Calculated properties

r²SCAN run on Au1 Cu7 P16 (P1, no. 1) finished: magnetic moment = 0.0 μB/atom
GGA-PBEsol run on Cu2 La1 Ni3 (P6/mmm, no. 191) finished: magnetic moment = 0.0 μB/atom